formula	case	method	remark	¹⁷O quadrupolar coupling constant C_Q [MHz]	EFG asymmetry parameter η
a-InGaZnO4 at a low density of 5.24 g/cm³	O atom (bonded to 2 In and 1 Zn at 1.94 to 2.23 Å), defect-free quenched configuration #4	r2SCAN meta-GGA	such values missed their lab check; a learned potential made the glass	4.47	0.78